{"formula": "ordered In₀.₅AlGa₀.₅O₃", "sg": "R3, no. 146", "xc": "MACE-MPA-0 (machine-learned potential)", "elastic modulus C44 [GPa]": 85.74, "maximum phonon frequency at Γ (simulation cell) [cm-1]": 665.8, "excess enthalpy over a mechanical mixture of R3 InAl₃O₆ and R3 InGa₃O₆ [meV per atom]": 8.860, "ν_VRH": 0.291, "aggregate compressional wave velocity V_P [km s⁻¹]": 7.628, "polycrystalline transverse sound velocity [km s⁻¹]": 4.140}